We ran r²SCAN+rVV10 on r²SCAN geometries on an isolated Co atom dissolved in a-SiOC (9% C, no H) (0 charge state, average over supercells) (remark: not checked against measurements; the glass is a bond-switching model; an electronic state is unsure) and found that its migration barrier over 10 Å from the lowest-energy site is 2.11 eV.